DFT results

hexagonal ScMg15 (P-6m2)
functional: r²SCAN
mean Bader basin volume (Sc): 18.9 Å³
mean Bader basin volume (Mg): 20.3 Å³

Cu2(dobdc) (C8H2Cu2O6)
functional: r2SCAN+rVV10
mean Bader basin volume (Cu): 11.4 Å³
mean Bader basin volume (H): 5.8 Å³
mean Bader basin volume (C): 8.8 Å³
mean Bader basin volume (O): 14.1 Å³

tetragonal RhGeO4 (I41md)
functional: r²SCAN
mean Bader basin volume (Rh): 10.6 Å³
mean Bader basin volume (Ge): 6.1 Å³
mean Bader basin volume (O): 10.6 Å³

orthorhombic SrCu2Zn (Pmmn)
functional: r²SCAN
mean Bader basin volume (Sr): 21.6 Å³
mean Bader basin volume (Cu): 19.9 Å³
mean Bader basin volume (Zn): 20.9 Å³

monoclinic Hf2Pd3Cu2 (C2/m)
functional: r²SCAN
mean Bader basin volume (Hf): 13.2 Å³
mean Bader basin volume (Pd): 17.6 Å³
mean Bader basin volume (Cu): 14.7 Å³

rhombohedral Sc4Ir2Ag (R-3m)
functional: r²SCAN
mean Bader basin volume (Sc): 11.5 Å³
mean Bader basin volume (Ir): 34.0 Å³
mean Bader basin volume (Ag): 21.3 Å³

hexagonal TlYSeS (P63mc)
functional: r2SCAN+rVV10
mean Bader basin volume (Tl): 30.1 Å³
mean Bader basin volume (Y): 14.8 Å³
mean Bader basin volume (Se): 33.0 Å³
mean Bader basin volume (S): 30.5 Å³

tetragonal BaMg2InSi (I4mm)
functional: r²SCAN
mean Bader basin volume (Ba): 28.8 Å³
mean Bader basin volume (Mg): 8.8 Å³
mean Bader basin volume (In): 45.3 Å³
mean Bader basin volume (Si): 42.2 Å³

tetragonal Y6CuAl2 (P42/mnm)
functional: r²SCAN
mean Bader basin volume (Y): 21.7 Å³
mean Bader basin volume (Cu): 27.0 Å³
mean Bader basin volume (Al): 39.8 Å³

tetragonal Sr2NiPd3Ga4 (P-4m2)
functional: r²SCAN
mean Bader basin volume (Sr): 18.3 Å³
mean Bader basin volume (Ni): 17.4 Å³
mean Bader basin volume (Pd): 23.6 Å³
mean Bader basin volume (Ga): 17.4 Å³

tetragonal Sc2TeO6 (P42/mnm)
functional: r²SCAN
mean Bader basin volume (Sc): 8.4 Å³
mean Bader basin volume (Te): 8.4 Å³
mean Bader basin volume (O): 13.5 Å³

cubic In (P4132)
functional: r²SCAN
mean Bader basin volume (In): 27.1 Å³

tetragonal ScTi4Zn5 (P4/mmm)
functional: r²SCAN
mean Bader basin volume (Sc): 11.9 Å³
mean Bader basin volume (Ti): 12.2 Å³
mean Bader basin volume (Zn): 19.8 Å³

rhombohedral Na3GdCl6 (R3)
functional: r2SCAN+rVV10
mean Bader basin volume (Na): 9.2 Å³
mean Bader basin volume (Gd): 16.2 Å³
mean Bader basin volume (Cl): 35.0 Å³

tetragonal Hf2Cu3Ag (P4mm)
functional: r²SCAN
mean Bader basin volume (Hf): 14.6 Å³
mean Bader basin volume (Cu): 15.4 Å³
mean Bader basin volume (Ag): 19.2 Å³

ZrFeIn5 (P4/mmm)
functional: r²SCAN
mean Bader basin volume (Zr): 17.6 Å³
mean Bader basin volume (Fe): 14.8 Å³
mean Bader basin volume (In): 23.6 Å³

tetragonal Hf2Ni (I4/mcm)
functional: r²SCAN
mean Bader basin volume (Hf): 17.8 Å³
mean Bader basin volume (Ni): 17.6 Å³

monoclinic Pb3HgBr6 (P21/m)
functional: r2SCAN+rVV10
mean Bader basin volume (Pb): 24.7 Å³
mean Bader basin volume (Hg): 35.5 Å³
mean Bader basin volume (Br): 35.7 Å³

orthorhombic C4H12AlF5N10 (Fdd2)
functional: r2SCAN+rVV10
mean Bader basin volume (Al): 3.0 Å³
mean Bader basin volume (C): 4.6 Å³
mean Bader basin volume (N): 15.0 Å³
mean Bader basin volume (H): 2.5 Å³
mean Bader basin volume (F): 14.6 Å³

Mg4In3Ga2 (C2/m)
functional: r²SCAN
mean Bader basin volume (Mg): 8.2 Å³
mean Bader basin volume (In): 33.6 Å³
mean Bader basin volume (Ga): 31.7 Å³

orthorhombic LaYPd4 (Cmcm)
functional: r²SCAN
mean Bader basin volume (La): 19.2 Å³
mean Bader basin volume (Y): 16.5 Å³
mean Bader basin volume (Pd): 21.5 Å³

Cu2In (Fd-3m)
functional: r²SCAN
mean Bader basin volume (Cu): 13.1 Å³
mean Bader basin volume (In): 17.7 Å³

monoclinic La3RuPt (P21/c)
functional: r²SCAN
mean Bader basin volume (La): 26.3 Å³
mean Bader basin volume (Ru): 28.6 Å³
mean Bader basin volume (Pt): 33.7 Å³

Eu2Ni4GeSi3 (P4mm)
functional: r²SCAN
mean Bader basin volume (Eu): 17.5 Å³
mean Bader basin volume (Ni): 14.1 Å³
mean Bader basin volume (Ge): 18.4 Å³
mean Bader basin volume (Si): 16.3 Å³